e + GeH3(CF3) → CF3 + GeH3+ + 2e (dissociative ionization, gas phase)
functional: PBE0-D3(BJ)//ωB97X-D3(BJ)
remark: not checked against measurements
thermochemical threshold E_th(0 K): 11.12 eV

gas-phase dissociative electron attachment e⁻ + Ta(O)Me3 → TaMe3⁻ + O
functional: PBE0-D3(BJ)//ωB97X-D3(BJ)
remark: not checked against measurements; a ground state's spin is unsure
thermochemical threshold E_th(0 K): 8.29 eV

gas-phase dissociative ionization e⁻ + Mg(tBu)Cl → MgCl + tBu⁺ + 2 e⁻
functional: CCSD(T)//ωB97X-D3(BJ)
remark: not checked against measurements
thermochemical threshold E_th(0 K): 8.95 eV

gas-phase dissociative electron attachment e⁻ + InMe(NCO) → In(NCO) + CH3⁻
functional: r2SCAN-D4//ωB97X-D3(BJ)
remark: not checked against measurements
thermochemical threshold E_th(0 K): 0.76 eV

gas-phase dissociative ionization e⁻ + IrCp(thf) → Ir(thf) + Cp⁺ + 2 e⁻, thf: tetrahydrofuran
functional: B2GP-PLYP-D3(BJ)//ωB97X-D3(BJ)
remark: not checked against measurements; includes a large, rough spin-orbit shift; a ground state's spin is unsure
thermochemical threshold E_th(0 K): 11.91 eV

reaction AlF2(NH2)(g) + e⁻ → AlF(NH2)⁻(g) + F(g)
functional: PBE0-D3(BJ)//ωB97X-D3(BJ)
remark: not checked against measurements
thermochemical threshold E_th(0 K): 5.15 eV

gas-phase dissociative ionization e⁻ + acnac → CH3C(O)CHC(CH3)N + CH3⁺ + 2 e⁻, parent molecule: the neutral radical of the 4-methylamino-3-penten-2-onato ligand
functional: PBE0-D3(BJ)//ωB97X-D3(BJ)
remark: not checked against measurements
thermochemical threshold E_th(0 K): 13.02 eV

e + AuCl(N2) → N2 + AuCl+ + 2e (dissociative ionization, gas phase)
functional: PBE0-D3(BJ)//ωB97X-D3(BJ)
remark: not checked against measurements
thermochemical threshold E_th(0 K): 11.56 eV

gas-phase ion-pair formation e⁻ + MoCpCl(CO)3 → MoCl(CO)3⁻ + Cp⁺ + e⁻
functional: r2SCAN-D4//ωB97X-D3(BJ)
remark: not checked against measurements
thermochemical threshold E_th(0 K): 7.80 eV

the gas-phase ion-pair formation e⁻ + HN3 → N2⁺ + NH⁻ + e⁻, parent molecule: hydrazoic acid
functional: PBE0-D3(BJ)//ωB97X-D3(BJ)
remark: not checked against measurements
thermochemical threshold E_th(0 K): 16.50 eV

reaction MoF4(NH2)(g) + e⁻ → MoF3(NH2)⁻(g) + F(g)
functional: B2GP-PLYP-D3(BJ)//ωB97X-D3(BJ)
remark: not checked against measurements
thermochemical threshold E_th(0 K): 3.09 eV

gas-phase dissociative ionization e⁻ + TeH(vinyl) → TeH⁺ + C2H3 + 2 e⁻
functional: B2GP-PLYP-D3(BJ)//ωB97X-D3(BJ)
remark: not checked against measurements
thermochemical threshold E_th(0 K): 11.56 eV

the gas-phase dissociative ionization e⁻ + (CF3)2CHOH → (CF3)2COH⁺ + H + 2 e⁻, parent molecule: hexafluoroisopropanol
functional: CCSD(T)//ωB97X-D3(BJ)
thermochemical threshold E_th(0 K): 12.84 eV

the gas-phase dissociative ionization e⁻ + Sn(vinyl) → Sn⁺ + C2H3 + 2 e⁻
functional: B2GP-PLYP-D3(BJ)//ωB97X-D3(BJ)
remark: not checked against measurements
thermochemical threshold E_th(0 K): 9.75 eV

gas-phase dissociative ionization e⁻ + TiCpH2 → TiH2⁺ (rearranged) + Cp + 2 e⁻
functional: CCSD(T)//ωB97X-D3(BJ)
remark: not checked against measurements
thermochemical threshold E_th(0 K): 11.55 eV

reaction WHCl3(g) + e⁻ → WCl3⁺(g) + H(g) + 2e⁻
functional: B2GP-PLYP-D3(BJ)//ωB97X-D3(BJ)
remark: not checked against measurements; a ground state's spin is unsure
thermochemical threshold E_th(0 K): 10.93 eV

electron-impact dissociative attachment of PHF gas forming PF and H⁻
functional: r2SCAN-D4//ωB97X-D3(BJ)
remark: not checked against measurements
thermochemical threshold E_th(0 K): 2.35 eV

the gas-phase dissociative ionization e⁻ + AlH3(C2H4) → AlH3 + C2H4⁺ + 2 e⁻
functional: PBE0-D3(BJ)//ωB97X-D3(BJ)
remark: not checked against measurements
thermochemical threshold E_th(0 K): 10.71 eV

reaction CHClBrI(g) + e⁻ → CHClBr⁻(g) + I(g)
functional: ωB97M-V//ωB97X-D3(BJ)
remark: not checked against measurements
thermochemical threshold E_th(0 K): 0.29 eV

gas-phase dissociative electron attachment e⁻ + PhEt → CH2Ph + CH3⁻, parent molecule: ethylbenzene
functional: CCSD(T)//ωB97X-D3(BJ)
remark: not checked against measurements
thermochemical threshold E_th(0 K): 3.26 eV

gas-phase ion-pair formation e⁻ + ZrCl(OMe) → ZrCl⁺ + OCH3⁻ + e⁻
functional: CCSD(T)//ωB97X-D3(BJ)
remark: not checked against measurements; a ground state's spin is unsure
thermochemical threshold E_th(0 K): 10.39 eV

gas-phase dissociative electron attachment e⁻ + B(SMe)3 → B(SMe)2⁻ + SMe
functional: CCSD(T)//ωB97X-D3(BJ)
remark: not checked against measurements
thermochemical threshold E_th(0 K): 3.20 eV

gas-phase ion-pair formation e⁻ + GeMeCl → GeCl⁺ + CH3⁻ + e⁻
functional: PBE0-D3(BJ)//ωB97X-D3(BJ)
remark: not checked against measurements
thermochemical threshold E_th(0 K): 10.15 eV

gas-phase ion-pair formation e⁻ + Al(allyl) → Al⁺ + allyl⁻ + e⁻
functional: PBE0-D3(BJ)//ωB97X-D3(BJ)
remark: not checked against measurements
thermochemical threshold E_th(0 K): 8.31 eV

reaction WSF2(g) + e⁻ → WF2⁺(g) + S(g) + 2e⁻
functional: CCSD(T)//ωB97X-D3(BJ)
remark: not checked against measurements
thermochemical threshold E_th(0 K): 13.90 eV

gas-phase dissociative electron attachment e⁻ + Si(nPr)Cl3 → SiCl3 + nPr⁻
functional: ωB97M-V//ωB97X-D3(BJ)
remark: not checked against measurements
thermochemical threshold E_th(0 K): 4.03 eV

gas-phase dissociative ionization e⁻ + Ru(CO)2(CNMe) → Ru(CO)2 + CNMe⁺ + 2 e⁻, CNMe: methyl isocyanide
functional: r2SCAN-D4//ωB97X-D3(BJ)
remark: not checked against measurements
thermochemical threshold E_th(0 K): 13.08 eV

the gas-phase dissociative electron attachment e⁻ + GeH3(tBu) → GeH3 + tBu⁻
functional: CCSD(T)//ωB97X-D3(BJ)
remark: not checked against measurements
thermochemical threshold E_th(0 K): 3.05 eV

reaction AlH2(OSiH3)(g) + e⁻ → AlH(OSiH3)⁺(g) + H(g) + 2e⁻
functional: ωB97M-V//ωB97X-D3(BJ)
remark: not checked against measurements
thermochemical threshold E_th(0 K): 10.51 eV

dissociative attachment (e + AsI → As + I⁻, gas phase)
functional: B2GP-PLYP-D3(BJ)//ωB97X-D3(BJ)
remark: not checked against measurements
thermochemical threshold E_th(0 K): -0.85 eV

gas-phase dissociative ionization e⁻ + GeCl3(OSiMe3) → GeCl3 + OSiMe3⁺ (rearranged) + 2 e⁻
functional: PBE0-D3(BJ)//ωB97X-D3(BJ)
remark: not checked against measurements
thermochemical threshold E_th(0 K): 10.27 eV

e + GaCl(OH2) → H2O + GaCl+ + 2e (dissociative ionization, gas phase)
functional: ωB97M-V//ωB97X-D3(BJ)
remark: not checked against measurements
thermochemical threshold E_th(0 K): 10.22 eV